vdW-DF3-opt1 run on Ca3Hg2As2P2 in No. 8 finished: near-Fermi-level density of states (DOS, window half-width ≈ 0.4 eV) = 0.117 states/eV per atom